Simulation summary

hexagonal Mo1 O2 S2 W1 (P-6m2, no. 187), F incorporated on the S sublattice (F_S), 1 out of 8 by DFT-r2SCAN (remark: doubtful: it includes the strain energy of another functional's geometry) => substitution energy -1.3 eV
monoclinic Pb1 Sn1 Te2 (010) (C2/m, no. 12), thickness t = 11.5 Å by MACE-MPA-0 (machine-learned potential) => specific surface energy 0.3 J/m^2
W3MoSe4TeS3 (Pm) by PBE+D3(BJ) => average volume per atom 19 Å3/atom
alpha-NbPd3, neutral Nb on the Pd site (Nb_Pd) (site 2 of 2), Nb-rich limit, 36-atom supercell by DFT-PBEsol => defect formation energy 0.9 eV
GdN (Fm-3m), (001) surface, 15.0 Å film by DFT-PBE => mean density of states in a window of roughly ±0.2 eV centred on E_F 0.016 states/eV per atom, maximum spin magnetic moment on a single atom 6.804 μB
InAl2Ga3N6 (Pm) by DFT-PBE => InGa5N6–InAl5N6 mixing energy (Pm endmembers as reference) -2.805 meV atom⁻¹
tetragonal Al1 O4 P1 (I-4, no. 82) by DFT-PBE => harmonic average of the effective mass of holes over crystal directions 4.956 m0
orthorhombic Ag4 Bi1 Na2 Nb1 Te8 (Amm2, no. 38) by PET-OMAD-S (machine-learned potential) => largest normal-mode wavenumber at the simulation cell's Brillouin-zone center 252.7 cm-1, NaAg2NbTe4–NaAg2BiTe4 mixing energy (I-42m endmembers as reference) 5.468 meV atom⁻¹